Simulation summary

When C(i) migration in Pd2Si in #189 (rate-limiting transition state for 3D diffusion, C with 2 Si and 3 Pd neighbors) is calculated with DFT (r2SCAN), the nearest C–Si separation is 1.93 Å, the nearest C–Pd separation is 2.04 Å, the C offset from the nearest ideal Pd position is 1.79 Å and the jump length of C is 1.04 Å.